Computed values

1. Mg2GeTe4 (space group I-42m): WC hole eff. mass (directional harmonic avg.) 0.927 m_e, Hill-averaged Poisson ratio 0.366, isotropic aggregate VP 2.705 km s⁻¹, speed of sound (shear waves, polycrystal) 1.243 km s⁻¹, Debye temperature (elastic) 129.2 K
2. C10H10Br2N2 (space group P-1), at 4 GPa: rVV10 hole eff. mass (directional harmonic avg.) 2.108 m_e
3. C8H6O4S2W (space group P-1), at 3 GPa: rVV10 (remark: doubtful: the cell isn't fully relaxed) hole eff. mass (directional harmonic avg.) 3.725 m_e
4. ordered Hf0.5Ti0.5MoO5 (space group P-1): r²SCAN+D3(BJ) (remark: doubtful) hole eff. mass (directional harmonic avg.) 0.654 m_e
5. InAl5Sb6 (space group Pm), +1% biaxial strain in the (001) plane: mBJ hole eff. mass (directional harmonic avg.) 0.227 m_e
6. NaScRuH6 (space group F-43m): PBEsol+U+SOC hole eff. mass (directional harmonic avg.) 4.808 m_e
7. C4H3Cl2NS (space group P2_1/c), at 3 GPa: MS2 hole eff. mass (directional harmonic avg.) 1.970 m_e
8. SrPb3Zr2S4Te4 (space group Amm2): DFT-PBEsol (remark: doubtful: the gap is so narrow that the bands may be inverted) hole eff. mass (directional harmonic avg.) 0.446 m_e
9. IrBiS (space group P2_13), [001] axis strained uniaxially by -1.2%: DFT-PBEsol (remark: doubtful) hole eff. mass (directional harmonic avg.) 0.397 m_e
10. C4H10N4O2 (space group P-1), at 4 GPa: rVV10 (remark: doubtful: the cell isn't fully relaxed) hole eff. mass (directional harmonic avg.) 5.816 m_e
11. ScAl2N3 (space group Amm2): mBJ hole eff. mass (directional harmonic avg.) 0.501 m_e
12. Pb3STe2 (space group Immm), biaxial ε∥ = +1.5%, (010) plane: GLLB-SC hole eff. mass (directional harmonic avg.) 0.163 m_e
13. C8H4N2S2 (space group P2_1/c), at 4.5 GPa: rVV10 hole eff. mass (directional harmonic avg.) 1.842 m_e
14. SrMoS4 (space group I4_1/amd), biaxial ε∥ = +3%, (001) plane: GLLB-SC hole eff. mass (directional harmonic avg.) 2.309 m_e
15. Ca2LaNaSe4 (space group Cmmm): DFT-PBEsol hole eff. mass (directional harmonic avg.) 0.535 m_e
16. Sc3IrO6 (space group R-3), biaxial ε∥ = -1%, (0001) plane: DFT-r2SCAN (remark: doubtful) hole eff. mass (directional harmonic avg.) 2.444 m_e
17. thortveitite-type zinc pyrovanadate: LDA (VWN) hole eff. mass (directional harmonic avg.) 1.859 m_e
18. BiGaSO6 (space group P312): MS2 hole eff. mass (directional harmonic avg.) 0.582 m_e
19. SiO2 (space group P21/c), -2.25% biaxial strain in the (100) plane, other dimensions held: DFT-r2SCAN hole eff. mass (directional harmonic avg.) 2.622 m_e, strain energy per atom 2.066 meV/atom, half-trace of the in-plane stress tensor (compression negative) -1.031 GPa
20. Cu2TiSe2Te (space group Imm2), biaxially strained by +3% in the (001) plane, cell otherwise fixed: DFT-r2SCAN hole eff. mass (directional harmonic avg.) 0.671 m_e, strain energy per atom 15.79 meV/atom, half-trace of the in-plane stress tensor (compression negative) 3.531 GPa
21. Zr3Sn2S3Se7 (space group P3m1): r²SCAN+rVV10 hole eff. mass (directional harmonic avg.) 1.262 m_e
22. C4H3F2N (space group Pbca), at 2 GPa: vdW-DF3-opt1 hole eff. mass (directional harmonic avg.) 1.904 m_e
23. ordered Sr0.5Ca0.5LaAgSe3 (space group Pm): DFT-r2SCAN hole eff. mass (directional harmonic avg.) 0.779 m_e
24. C6Cl6 (space group P21/c): DFT (LDA) (remark: doubtful) hole eff. mass (directional harmonic avg.) 1.589 m_e
25. Al6Si5 (space group R-3c): DFT-PBEsol hole eff. mass (directional harmonic avg.) 0.342 m_e
26. CBrN (space group R3m): r²SCAN+D3(BJ) hole eff. mass (directional harmonic avg.) 1.657 m_e, G_Hill 5.92 GPa, VRH-averaged elastic modulus E 15.05 GPa, C11 13.03 GPa, C12 4.57 GPa
27. ordered Cd0.75Zn0.25Te (space group R3m): DFT-PBEsol hole eff. mass (directional harmonic avg.) 0.147 m_e
28. BaGa4O7 (space group Pmn2_1), biaxial ε∥ = -1%, (001) plane: DFT-r2SCAN hole eff. mass (directional harmonic avg.) 2.544 m_e, strain energy per atom 1.195 meV/atom, half-trace of the in-plane stress tensor (compression negative) -1.006 GPa
29. BaLi2HfSe4 (space group I-42m): DFT (LDA) hole eff. mass (directional harmonic avg.) 0.744 m_e
30. Pb4GeTe5 (space group I4): DFT (LDA) hole eff. mass (directional harmonic avg.) 0.159 m_e
31. Bi2MoO6 (space group Aea2): DFT-r2SCAN (remark: doubtful) hole eff. mass (directional harmonic avg.) 2.491 m_e
32. ordered W0.5Mo0.5Se0.5Te1.5 (space group P-6m2): revTPSS (remark: doubtful) hole eff. mass (directional harmonic avg.) 0.716 m_e